CsNaZnS₂ (space group C2/c); SevenNet-0 (machine-learned potential); wavenumber of the lowest-lying optical phonon at the Brillouin zone centre (negative if imaginary) 36.55 cm-1
Sc2SbTe (space group P4/mmm); DFT-PBEsol (remark: without LO-TO splitting); top zone-centre optical mode 224 cm-1
ordered Sn₀.₂₅Ge₀.₅Si₀.₂₅O₂ (space group Immm); DFT-HSE06; calculated min. direct gap 4.153 eV; reciprocal of the direction-averaged inverse hole effective mass 1.329 m₀
Ca3In3S3I2Cl (space group Cm); rVV10; volume 30.9 Å³/atom
In2Sb2TeSe5 (space group Pm); HSE06+D3(BJ); me* 0.17 m₀
MgCdZnSe₃ (space group P6₃mc); DFT-HSE06; calculated energy gap 2.11 eV
SrMn₂Sb₂ (space group P-3m1), -2% (0001) biaxial strain; r2SCAN+SOC (remark: not the ground state); calculated energy gap 0.00 eV
Cs₂AuCuSe₂ (space group C2/m); DFT-PBEsol; volume 36.8 Å³/atom
ScRhPt2 (space group P4/mmm); N12-SX; calculated energy gap 0.00 eV
alpha-Co (space group P6₃/mmc); DFT (LDA); wavenumber of the lowest-lying optical phonon at the Brillouin zone centre (negative if imaginary) 167.2 cm-1
Sc₄CSe₃ (space group Cmmm); r2SCAN+D3(BJ); density of states within about 0.2 eV of the Fermi energy 0.345 states/eV per atom
In₂BAs₂Sb (space group Imm2); GW (G0W0 from r2SCAN); calculated energy gap 0.69 eV
Ba₂CN₂Br₂ (space group C2/m); DFT-r2SCAN; ε(0) 7.8
LiK2BiCl6 (space group R3); DFT-PBEsol (remark: without LO-TO splitting); top zone-centre optical mode 263 cm-1
ordered SrCd₂Al₀.₅In₀.₅Si (space group C2); DFT-r2SCAN; volume 23.9 Å³/atom
ZrTa₂W₃ (space group P4/mmm); revTPSS; density of states within about 0.2 eV of the Fermi energy 0.975 states/eV per atom
Ni₆Ge₂Si (space group P-62m); DFT (LDA) (remark: doubtful: it includes the strain energy of another functional's geometry); enthalpy of formation -0.47 eV atom⁻¹
SrCuN (space group P4₂/mmc), at the lattice parameters of CaCuN; DFT-HSE06; calculated energy gap 0.41 eV
ordered In₀.₇₅Ga₀.₂₅P₀.₇₅As₀.₂₅ (space group Amm2); DFT-r2SCAN; wavenumber of the lowest-lying optical phonon at the Brillouin zone centre (negative if imaginary) 54.65 cm-1; average lattice thermal conductivity at 300 K 30.26 W/(m K); average lattice thermal conductivity of the isotopically pure crystal at 300 K 30.48 W/(m K)
SnGe₄C (space group I-4m2); PET-OMAD-S (machine-learned potential) (remark: without LO-TO splitting); top zone-centre optical mode 490 cm-1
Ba₃SSe₂ (space group P-3m1); DFT-PBEsol; me* 0.40 m₀
LiTlSSe (space group I2₁2₁2₁); DFT-r2SCAN; reciprocal of the direction-averaged inverse hole effective mass 0.490 m₀
CoLi₇ (space group I4/mmm); DFT-PBEsol (remark: without LO-TO splitting); top zone-centre optical mode 408 cm-1
Nb2W2CN3 (space group Pm); DFT-r2SCAN; enthalpy of formation -0.77 eV atom⁻¹